First-principles data

cleavage of the Si–Si bond in the Si cluster model SiHF₂-SiH₃ by aqueous F⁻, 1 M etchant, 3 more waters treated explicitly, associative channel by r2SCAN-D4/SMD//B3LYP-D4 (remark: this method missed its lab check) => effective activation Gibbs energy at 25 °C (maximum rise above the lowest preceding minimum, reactants included) 61.4 kJ mol⁻¹, log10 k (Eyring, per bond, k in s⁻¹, 25 °C, 1 M etchant) 2.0
Si-O bond-breaking step in wet etching of a silylated oxide or low-k film by aqueous NH₂O⁻ (cluster model Si(CH₃)₃-OSi(OH)₃), 1 M etchant, 3 more waters treated explicitly, associative channel by LC-ωPBE-D3(BJ)/SMD//B3LYP-D4 (remark: this method missed its lab check) => effective activation Gibbs energy at 25 °C (maximum rise above the lowest preceding minimum, reactants included) 96.6 kJ mol⁻¹, log10 k (Eyring, per bond, k in s⁻¹, 25 °C, 1 M etchant) -4.1
reaction of SiF₃-NH₂ (SiN cluster model) with liquid water to break the Si-N bond, microsolvated by 3 additional waters, in pure water, associative channel by PBE0-D3(BJ)/SMD//B3LYP-D4 (remark: this method missed its lab check; ωB97M-V's Si-N barriers are far below those from measured etch rates) => largest free energy barrier at 25 °C measured from the reactants or any preceding on- or off-pathway minimum 39.6 kJ mol⁻¹, log10 of the per-bond transition state theory rate in s⁻¹ at 25 °C in pure H2O 5.8
aqueous cleavage of the In-O bond of In(OH)2(H2O)-OSn(OH)3 (a cluster model of an oxide of In, Ga, Zn or Sn, such as IGZO or ITO) by HF, 3 extra explicit H2O, [etchant] = 1 M, incoming ligand coordinates to the metal first by r2SCAN-D4/SMD//B3LYP-D4 (remark: this method missed its lab check; the metal has fewer neighbors than in many solids, so may react far more easily than its film; the metal may hold too few waters; ωB97M-V's barriers on metals are below measured ones; forms with a further bridge, which can be much lower, were left out) => effective activation Gibbs energy at 25 °C (maximum rise above the lowest preceding minimum, reactants included) 43.9 kJ mol⁻¹, log10 k (Eyring, per bond, k in s⁻¹, 25 °C, 1 M etchant) 5.1
cleavage by aqueous OH⁻ of the P–O bond in the PSG cluster model PO(OH)₂-OPO(OH)₂, 3 more waters included explicitly, 1 mol dm⁻³ etchant, proceeds dissociatively by LC-ωPBE-D3(BJ)/SMD//B3LYP-D4 (remark: this method missed its lab check) => effective activation Gibbs energy at 25 °C (maximum rise above the lowest preceding minimum, reactants included) 125.8 kJ mol⁻¹, log10 k (Eyring, per bond, k in s⁻¹, 25 °C, 1 M etchant) -9.3
aqueous Si–C hydrolysis by H2O in SiC or SiCO modeled as a Si(OH)₃-CH₂SiH₃ cluster, 3 further explicit waters, in pure water, an alternative to the lowest path found, dissociative path by ωB97M-V/SMD//B3LYP-D4 (remark: this method missed its lab check) => effective activation Gibbs energy at 25 °C (maximum rise above the lowest preceding minimum, reactants included) 201.2 kJ mol⁻¹
Ti-O bond breaking by OH⁻(aq) in TiO₂ modeled as a Ti(OH)₂F-OTi(OH)₃ cluster, reactants plus 3 explicit H2O, etchant conc. 1 M, hydrolysis route by r2SCAN-D4/SMD//B3LYP-D4 (remark: this method missed its lab check; the metal has fewer neighbors than in many solids, so may react far more easily than its film; the metal may hold too few waters; ωB97M-V's barriers on metals are below measured ones; forms with a further bridge, which can be much lower, were left out) => effective activation Gibbs energy at 25 °C (maximum rise above the lowest preceding minimum, reactants included) 43.1 kJ mol⁻¹, log10 k (Eyring, per bond, k in s⁻¹, 25 °C, 1 M etchant) 5.2
rupture of the Si–N linkage of Si(NH₂)₃–N(SiH₃)₂ (a molecular model of silicon nitride) by H₃PO₄ and H₃O⁺ acting together in water, microsolvated by 3 additional H2O, c(preassociated etchant) = 1 mol/L, associative path by r2SCAN-D4/SMD//B3LYP-D4 (remark: this method missed its lab check; probably overstates the barrier, as another protonated group would leave first; ωB97M-V's Si-N barriers are far below those from measured etch rates) => effective activation Gibbs energy at 25 °C (maximum rise above the lowest preceding minimum, reactants included) 44.8 kJ mol⁻¹, log10 of the Eyring rate constant per bond (s⁻¹) at 25 °C and 1 M preassociated etchant 4.9
the aqueous oxidation of the Ge-H bond of GeH(GeH3)2-H (a cluster model of germanium) by peracetic acid with HF, 3 further explicit waters, etchant at 1 mol/L, its parts already together, one-step oxidation by LC-ωPBE-D3(BJ)/SMD//B3LYP-D4 (remark: this method missed its lab check; B3LYP-D4 and ωB97M-V disagree, so the saddle may be misplaced; ωB97M-V's barriers for Ge and SiGe are far above those from measured etch rates) => effective activation Gibbs energy at 25 °C (maximum rise above the lowest preceding minimum, reactants included) 139.0 kJ mol⁻¹, log10 of the Eyring rate constant per bond (s⁻¹) at 25 °C and 1 M preassociated etchant -11.6
reaction in which OH⁻, accompanied by N(CH₃)₄⁺, splits the Si–N bond of the silicon nitride model fragment SiF₃-NHSiH₃ in an aqueous medium, microsolvated by 3 additional H2O, c(preassociated etchant) = 1 mol/L, associative path by r2SCAN-D4/SMD//B3LYP-D4 (remark: this method missed its lab check; ωB97M-V's Si-N barriers are far below those from measured etch rates) => effective activation Gibbs energy at 25 °C (maximum rise above the lowest preceding minimum, reactants included) 47.5 kJ mol⁻¹, log10 of the Eyring rate constant per bond (s⁻¹) at 25 °C and 1 M preassociated etchant 4.5
Si-H bond cleavage in Si(GeH₃)F₂-H (SiGe cluster model) by aqueous OH⁻, 1 M etchant, 3 more waters treated explicitly, associative channel by ωB97M-V/SMD//B3LYP-D4 (remark: this method missed its lab check; another path, with a much lower barrier, may be taken instead) => effective activation Gibbs energy at 25 °C (maximum rise above the lowest preceding minimum, reactants included) 75.5 kJ mol⁻¹, log10 k (Eyring, per bond, k in s⁻¹, 25 °C, 1 M etchant) -0.4
Si-F hydrolysis of Si(OSiH₃)₂(OH)-F (fluorinated SiO₂ cluster model, aqueous, HF-assisted), 1 M etchant, 3 more waters treated explicitly, associative channel by ωB97M-V/C-PCM//B3LYP-D4 (remark: this method missed its lab check) => effective activation Gibbs energy at 25 °C (maximum rise above the lowest preceding minimum, reactants included) 87.9 kJ mol⁻¹, log10 k (Eyring, per bond, k in s⁻¹, 25 °C, 1 M etchant) -2.6
oxidative reaction of CH3C(O)OOH with the Si–Si linkage of the silicon model cluster Si(SiH₃)₂F–SiH₃ in aqueous medium, 1 M etchant, +3 explicit H2O, multi-step oxidation by ωB97M-V/SMD//B3LYP-D4 (remark: this method missed its lab check) => effective activation Gibbs energy at 25 °C (maximum rise above the lowest preceding minimum, reactants included) 79.2 kJ mol⁻¹, log10 k (Eyring, per bond, k in s⁻¹, 25 °C, 1 M etchant) -1.1, log10 of the bimolecular Eyring rate constant per bond (L mol⁻¹ s⁻¹, 25 °C, dilute limit) -1.1
aqueous cleavage of the Ge-Ge bond of Ge(OGeH3)3-GeH3 (a cluster model of germanium under its native oxide) by water, microsolvated by 3 additional waters, in pure water, associative channel by ωB97M-V/C-PCM//B3LYP-D4 (remark: this method missed its lab check; ωB97M-V's barriers for Ge and SiGe are far above those from measured etch rates) => effective activation Gibbs energy at 25 °C (maximum rise above the lowest preceding minimum, reactants included) 167.6 kJ mol⁻¹, log10 of the per-bond transition state theory rate in s⁻¹ at 25 °C in pure H2O -16.6
aqueous cleavage of the Ge-F bond of [GeF5-F]²⁻ by water (helped by HF), 3 more waters included explicitly, 1 mol dm⁻³ etchant, proceeds dissociatively by LC-ωPBE-D3(BJ)/SMD//B3LYP-D4 (remark: this method missed its lab check; continuum solvation is poor at so high a charge) => effective activation Gibbs energy at 25 °C (maximum rise above the lowest preceding minimum, reactants included) 87.4 kJ mol⁻¹, log10 k (Eyring, per bond, k in s⁻¹, 25 °C, 1 M etchant) -2.5
aqueous cleavage of the Ge-S bond of Ge(OH)3-SGeH3 (a cluster model of sulfur-passivated germanium) by H3PO4, 1 M etchant, 3 more waters treated explicitly, associative channel by ωB97M-V/SMD//B3LYP-D4 (remark: this method missed its lab check) => effective activation Gibbs energy at 25 °C (maximum rise above the lowest preceding minimum, reactants included) 85.2 kJ mol⁻¹, log10 k (Eyring, per bond, k in s⁻¹, 25 °C, 1 M etchant) -2.1, log10 of the bimolecular Eyring rate constant per bond (L mol⁻¹ s⁻¹, 25 °C, dilute limit) -2.1
aqueous-phase hydrolysis of the Si-O linkage by H₃O⁺ in the Si(CH₃)(OH)₂-OSi(OH)₃ cluster representing a low-κ organosilicate dielectric, 1 M etchant, 3 more waters treated explicitly, associative channel by r2SCAN-D4/SMD//B3LYP-D4 (remark: this method missed its lab check; probably too high, as the hydronium must stay beside the bond) => effective activation Gibbs energy at 25 °C (maximum rise above the lowest preceding minimum, reactants included) 97.1 kJ mol⁻¹, log10 k (Eyring, per bond, k in s⁻¹, 25 °C, 1 M etchant) -4.2
oxidative attack of H₂O₂ together with NH₃ on the Si–Si bond of the silicon model cluster Si(SiH₃)(OH)₂-SiH₃ in water, 3 additional explicit water molecules, 1 M preassociated etchant, stepwise oxidation by r2SCAN-D4/SMD//B3LYP-D4 (remark: this method missed its lab check) => effective activation Gibbs energy at 25 °C (maximum rise above the lowest preceding minimum, reactants included) 47.0 kJ mol⁻¹, log10 of the Eyring rate constant per bond (s⁻¹) at 25 °C and 1 M preassociated etchant 4.6
the aqueous oxidation of the Ge-Ge bond of GeH2(OH)-GeH3 (a cluster model of germanium) by H2O2, 3 further explicit waters, etchant at 1 mol/L, multistep oxidation by ωB97M-V/SMD//B3LYP-D4 (remark: this method missed its lab check; ωB97M-V's barriers for Ge and SiGe are far above those from measured etch rates) => effective activation Gibbs energy at 25 °C (maximum rise above the lowest preceding minimum, reactants included) 148.3 kJ mol⁻¹, log10 k (Eyring, per bond, k in s⁻¹, 25 °C, 1 M etchant) -13.2, log10 of the bimolecular Eyring rate constant per bond (L mol⁻¹ s⁻¹, 25 °C, dilute limit) -13.2
the aqueous cleavage of the Si-O bond of Si(OH)F2-OSiH3 (a cluster model of SiO2) by H2O2 (keeping its O-O bond), 3 further explicit waters, etchant at 1 mol/L, associative path by r2SCAN-D4/SMD//B3LYP-D4 (remark: this method missed its lab check) => effective activation Gibbs energy at 25 °C (maximum rise above the lowest preceding minimum, reactants included) 61.8 kJ mol⁻¹, log10 k (Eyring, per bond, k in s⁻¹, 25 °C, 1 M etchant) 2.0
H₂PO₄⁻-promoted Si–O bond hydrolysis of the SiO₂ cluster model Si(OH)₃-OSi(OH)₃ in water, 3 additional explicit H₂O, etchant at 1 mol L⁻¹, alternative pathway (associative) rather than the lowest found by ωB97M-V/SMD//B3LYP-D4 (remark: this method missed its lab check) => effective activation Gibbs energy at 25 °C (maximum rise above the lowest preceding minimum, reactants included) 66.7 kJ mol⁻¹
reaction Si(GeH₃)(OH)₂-GeH₃ + HF + CH3COOH (aq, Si-Ge cleavage, SiGe cluster model), microsolvated by 3 additional H2O, c(preassociated etchant) = 1 mol/L, associative path by r2SCAN-D4/SMD//B3LYP-D4 (remark: this method missed its lab check; ωB97M-V's barriers for Ge and SiGe are far above those from measured etch rates) => effective activation Gibbs energy at 25 °C (maximum rise above the lowest preceding minimum, reactants included) 48.2 kJ mol⁻¹, log10 of the Eyring rate constant per bond (s⁻¹) at 25 °C and 1 M preassociated etchant 4.3
H₃PO₄ attack on a Si(CH₃)₂(NH₂)-NHSiH₃ cluster representing SiCN with Si–N bond rupture in aqueous medium, 1 M etchant, 3 more waters treated explicitly, associative channel by r2SCAN-D4/SMD//B3LYP-D4 (remark: this method missed its lab check; ωB97M-V's Si-N barriers are far below those from measured etch rates) => effective activation Gibbs energy at 25 °C (maximum rise above the lowest preceding minimum, reactants included) 31.9 kJ mol⁻¹, log10 k (Eyring, per bond, k in s⁻¹, 25 °C, 1 M etchant) 7.2
Si-Si scission by HF(aq) (Si model cluster: SiH(OH)₂-SiH₃), 1 M etchant, 3 more waters treated explicitly, associative channel by DLPNO-CCSD(T)/CBS//B3LYP-D4 plus ωB97M-V/SMD solvation (remark: this method missed its lab check) => effective activation Gibbs energy at 25 °C (maximum rise above the lowest preceding minimum, reactants included) 80.1 kJ mol⁻¹, log10 k (Eyring, per bond, k in s⁻¹, 25 °C, 1 M etchant) -1.2